Simulation summary

Q: What does DFT-r2SCAN give for Na₃AgBr₃I (No. 8)?
A: The mean atomic volume is 35.6 Å³/atom.

Task: estimate the DFT-r2SCAN result for InGa4PAs4 (R3m) (at 1 GPa).
Answer: mean atomic volume 23.0 Å³/atom